Calculated properties

At the r²SCAN with hybrid band edges level, an amorphous Tb0.6Hf0.4O1.7 gate dielectric on GaN (remark: a learned potential made the glass; this method failed a lab check: barrier for electrons; 4f levels left out) shows an electron barrier of 1.519 eV.
According to r²SCAN+rVV10 with HSE06 band edges, the ML WSe2/1T-TaSe2 interface (remark: this method failed a lab check: a barrier's change between two contacts, against spectra) has an electron barrier of 1.468 eV and a hole barrier of 0.281 eV.
According to r²SCAN with HSE06 band edges, Pd on GaP(110) (remark: this method failed a lab check: a barrier's change between two contacts on one III–V crystal; this method failed a lab check: a barrier's change between two nitrides or other such compounds on Si or Ge) has an electron barrier of 1.29 eV and a hole barrier of 0.95 eV. Measurements on Pd on GaP find a Schottky barrier for electrons of 1.33 eV (single crystal, (100) face, 3.8e+17 carriers per cm³, 300 K, 20-45 A Pd interlayer under Au, chemically deposited, photoelectric threshold).
According to r²SCAN with HSE06 band edges, the AlGaN2 (0001)–NiSi2 interface (remark: this method failed its lab check) has an electron barrier of 2.10 eV and a hole barrier of 2.08 eV.
At the r²SCAN+rVV10 with HSE06 band edges level, trigonal CaMg2Bi2 (10-11) covered by orthorhombic BaPd (010) (remark: this method failed a lab check: a barrier's change between two metals on one substrate) shows an electron barrier of 0.49 eV.
At the r²SCAN+rVV10 with HSE06 band edges level, orthorhombic TiP2S6 (100) covered by orthorhombic Ir3Si4 (100) (remark: this method failed a lab check: a barrier's change between two metals on one substrate) shows an electron barrier of 0.49 eV and a hole barrier of 1.83 eV.
At the r²SCAN with HSE06 band edges level, the c-BN (001)–ZrOs2 interface (remark: this method failed its lab check) shows an electron barrier of 3.53 eV and a hole barrier of 2.25 eV.
At the r²SCAN with HSE06 band edges level, the Ga2AsSb (110)–CaGe interface (remark: this method failed its lab check) shows an electron barrier of -0.04 eV and a hole barrier of 0.46 eV.